Calculated properties

TiH2 (space group P42/mnm)
functional: PET-OMAD-S (machine-learned potential)
remark: doubtful: it relaxed to a cell whose proportions differ from the given one's by over 8%
energy relative to the fluorite structure: 239.9 meV/atom